First-principles data

Q: What does r²SCAN give for diffusion of the interstitial F along the (112)[1-10] symmetric tilt grain boundary in θ-CuAl2 (remark: not checked against measurements)?
A: The defect segregation energy, E_seg, from the CuAl2 bulk to the boundary (negative for attraction) is -0.37 eV.